Simulation summary

At the DFT (PBEsol) level, the band of the symmetric Ge-Cl stretch of Cl bonded to Ge (mixed with the Ge-Si stretch of Si bonded to Ge and three Si; motion of the slab's own bonds; one mode per cell) at the reacting site after the step GeCl4(g) → GeCl3* + Cl* (at two bonded surface atoms (bare Si and bare Si)) on otherwise hydrogen-covered silicon (110) face (1.3 nm² surface cell) (remark: not checked against measurements; the product may have lower forms; less sure, as it couples to atoms that were held; rough, from few k-points) shows an IR intensity per cell summed over both in-plane directions of 79 km/mol. At the r2SCAN+rVV10 level, the band of the Si-O stretch of OH bonded to Si (one mode per cell) at the reacting site after the step O-HfCl3* + H2S → O-HfCl2(SH)* + HCl (earlier: HfCl4 binds at O-H and loses Cl as HCl) on α-cristobalite SiO2(101) surface with 4.9 single silanol groups per nm² (1.6 nm² surface cell) (remark: not checked against measurements; the product may have lower forms) shows an out-of-plane IR intensity per cell of 53 km/mol.